We ran HSE06-D3(BJ)//r2SCAN+rVV10 on the reaction [C6H6N]* + ZnEt2 → Et* + [C6H6N]ZnEt (ZnEt2 = diethylzinc) at a full inhibitor layer of aniline (bound by aniline + OH* → C6H6N* + H2O; 4.2 per nm²), less one molecule per cell, on amorphous HfO2 with 6.7 OH per nm² (1.19 nm² cell) (remark: not checked against measurements; one patch of a glass that a learned potential made) and found that its reaction energy (from the separated reactants to the adsorbed products) is 0.34 eV and its reaction energy (from the separated reactants to the separated products) is 1.28 eV.